Simulation summary

| Crystal | Space group | System | Functional | Remark | Result |
|---|---|---|---|---|---|
| C_Si + H near the 4H-SiC/SiO2 interface (polar faces) | - | depth 3.8 Å in the 4H-SiC, SiO2 on C-face (000-1), interface 2 | DFT-HSE06 | one site in one model; the passivant doesn't stay bonded at the defect; not checked against measurements | passivation reaction energy (negative if exothermic) exchanging atoms with H2 molecules (Fermi level at mid-gap of 4H-SiC) 0.39 eV |
| an O dangling bond (backed by two Hf) with added H near the interface of amorphous HfO2 on monolayer MoS2 | - | 1.2 Å into the amorphous HfO2 from interface 2 | HSE06+D3(BJ) | one site in one model; a lower structure may be missing; not checked against measurements | binding energy (positive if bound) relative to interstitial H 5.4 Å into the amorphous HfO2 (Fermi level at mid-gap of monolayer MoS2) 0.41 eV; binding energy (positive if bound) relative to interstitial H 5.4 Å into the amorphous HfO2 (Fermi level at the CBM of monolayer MoS2) 0.41 eV |
| Si-Si bond-breaking attack of NH2O⁻(aq) on the SiH2F-SiH3 cluster model of silicon | - | associative attack at 1 molar etchant, with 3 more water molecules included explicitly | DLPNO-CCSD(T)/CBS//B3LYP-D4 plus ωB97M-V/SMD solvation | this method missed its lab check; no saddle was found, so a constrained structure stands in for it | Gibbs energy of the first transition state relative to the separated reactants (Si-O forms, 25 °C) 33.5 kJ/mol |
| diamond (C) | - | substitutional W, RTA at 300 K, 1×10²⁰ cm⁻³ defects in the +2 charge state, W displaced from the lattice site on relaxation, without phonon–carrier scattering | r²SCAN + T-matrix and Boltzmann transport | this method missed its lab check on dopants that give free carriers | phonon frequency (below which 50% of the heat is carried) 12 THz; phonon mean free path (below which 50% of the heat is carried) 89 nm |
| Ga2O3 (amorphous) | - | O atom (bonded to 3 Ga; 2.92 Å from the defect) (the higher in shift of 2 such) at an O vacancy holding two H (charge +2; as one H on metal and a hydroxyl; the missing O was bonded to 3 Ga; nearest metals Ga at 1.8 Å, Ga at 1.9 Å, Ga at 2.3 Å, Ga at 3.0 Å and Ga at 3.7 Å) | DFT-r2SCAN | not checked against measurements; a learned potential made the glass; without the cell's charged background, about 0.2 eV higher per unit of positive charge; with the core hole its sign may differ | initial-state O 1s binding-energy shift (relative to its element's mean in the defect-free film) 0.80 eV; initial-state O 1s binding-energy shift (relative to the same atom without the defect) 0.21 eV |
| indium interstitial near the heterointerface of an amorphous Al2O3 film on amorphous InGaZn4O7 | - | 1.6 Å from interface 2 on the a-InGaZn4O7 side, q = +3: 5 O neighbours, q = +1: 4 O + 1 Zn neighbours | HISS | one site in one model; shallow levels aren't counted; includes a wider rearrangement of the stack; the defect moves or rebonds away from this site; its depth differs with its charge | stable charge with the Fermi level at the VBM of amorphous InGaZn4O7 3 e; stable charge with the Fermi level at the CBM of amorphous InGaZn4O7 1 e |
| amorphous Ga-Zn oxide (Ga:Zn = 1:2) | - | Zn atom (bonded to 4 O at 1.92 to 2.10 Å) (the lower in coupling of 2 such), defect-free, quenched sample 6 | DFT-r2SCAN | such values missed their lab check; a learned potential made the glass | quadrupole coupling C_Q of ⁶⁷Zn -12.2 MHz; field-gradient asymmetry η 0.82 |
| reaction Mo(C6H6)2* + O* → Mo(C6H6)* + cyclo[CH(O)CHCHCHCHCH]* on Mo(321) | - | - | harmonic transition-state theory on optB88-vdW//rev-vdW-DF2 | the same calculation in rev-vdW-DF2 missed its lab check on barriers; an adsorbate's ring lies on the surface, and has nearly left its metal; the barrier may be far too high, as the path may not begin at the reactant's lowest pose; only an estimate, as no saddle converged | log10 of the forward rate constant in s⁻¹ (200 °C, per site at unit coverages) -12.9; log10 of the forward rate constant in s⁻¹ (300 °C, per site at unit coverages) -8.3; log10 of the forward rate constant in s⁻¹ (400 °C, per site at unit coverages) -5.0 |
| amorphous In-Ga-Zn-O (In:Ga:Zn = 1:4:1) | - | O atom (neighbours Ga at 1.84 Å (which has 4 O), Ga at 1.89 Å (5 O), Ga at 2.22 Å (5 O); 3.43 Å from the defect) at an O vacancy (charge 0; the missing O was bonded to 3 Ga; nearest metals Ga at 1.5 Å, Ga at 1.6 Å, Ga at 2.6 Å, Ga at 3.5 Å and Zn at 3.5 Å), broadening of 1 eV, energy axis shifted so the ZnO peak matches experiment | r²SCAN with a full core hole | such values missed their lab check; a learned potential made the glass | onset of the O K-edge absorption (where the cross-section reaches 0.25 Mb) 532.11 eV; centroid of the O K-edge absorption (over 528 to 548 eV) 538.63 eV; peak energy of the O K-edge absorption (1st of 4 peaks) 534.1 eV; peak energy of the O K-edge absorption (2nd of 4 peaks) 535.8 eV; peak energy of the O K-edge absorption (3rd of 4 peaks) 538.6 eV; peak energy of the O K-edge absorption (4th of 4 peaks) 546.1 eV |
| 2H-AlN | - | complex formed by a Si-on-Al substitution and an Y-on-Al substitution, charge 0, spin 1/2, about C1 symmetry, nucleus: Al with 4 N at 1.88 to 1.90 Å, 5.28 Å from the atom with the most spin | PBEsol on HSE06 geometries | - | quadrupole coupling eQVzz/h of ²⁷Al 1.98 MHz; net spin on the atom (in its Voronoi cell) 0.009 electrons |
| Si–O bond breaking by H2O in the presence of assisting H3PO4 in aqueous solution for Si(CF3)(OH)2–OSiH3, a cluster model of a low-k film or silane monolayer | - | associative attack at 1 molar etchant, with 3 more water molecules included explicitly | LC-ωPBE-D3(BJ)/SMD//B3LYP-D4 | this method missed its lab check | Gibbs energy of the third intermediate relative to the separated reactants (adduct, 25 °C) 49.0 kJ/mol; Gibbs energy of the fourth transition state relative to the separated reactants (Si-O breaks, 25 °C) 52.3 kJ/mol; Gibbs energy of the product complex relative to the separated reactants (25 °C) 29.7 kJ/mol |
| a rearranged form of hydroxylated tetragonal SrTiO3(001), SrO-ended, with OH that bridge two Sr and lattice OH, after replacing 6.6 OH per nm² by Cl | - | 1.21 nm² cell | r²SCAN+rVV10 | a rebuilt layer, which a real surface needn't reach | mean Bader charge (added Cl bonded to 2 Sr) -0.81 e; mean Cl-Sr bond length (added Cl bonded to 2 Sr) 2.813 Å |
| Ge(111):Cl (1 ML Cl on the top Ge atoms) after adsorption of 2.4 O per nm² | - | surface unit cell of 1.25 nm² | HSE06//r²SCAN+rVV10 | a rebuilt layer, which a real surface needn't reach; r2SCAN+rVV10 missed its lab check on level shifts | shift of the vacuum level from the unmodified surface (against the potential deep in the slab) -0.07 eV |
| Mg3CdTe4 | P-43m | K-on-Cd substitution, ordered alloy | r²SCAN+rVV10 | - | unpaired electrons (charge 0) 1; unpaired electrons (charge -1) 0.0 |
| clean (110) surface of InP | - | etch step (*P)2(*PF)InF → the surface without it + InF(g) (InF leaving; once the site has reacted with 1 F2), surface unit cell of 1.47 nm² | r²SCAN+rVV10 | - | zero-point correction to the reaction energy (to the separated products) -0.06 eV |
| wurtzite ZnO | P63mc | Sb-on-Zn substitution, total magnetization (μB): 0 for q = +3, 1 for q = +2, metastable minimum for q = +2 | HSE06 + one-dimensional multiphonon theory | one charge is never the lowest (negative U); other routes probably dominate; the repulsion is overstated; such values missed their lab check badly, and real capture can be far faster | direct multiphonon capture cross-section at 300 K (hole capture at charge +2) 1.1e-24 cm²; direct multiphonon capture cross-section at 450 K (hole capture at charge +2) 1.3e-23 cm²; direct multiphonon capture coefficient at 300 K (hole capture at charge +2) 9.7e-18 cm³/s |